FePd$_{9}$Ag$_{2}$ (space group P4/mmm), $\mathrm{Au_{Ag}}$, 1-in-4 replacement by PBEsol+DMFT → largest paramagnetic-state d-shell local moment at long times 2.947 μ_B, largest instantaneous d-electron local moment 3.042 μ_B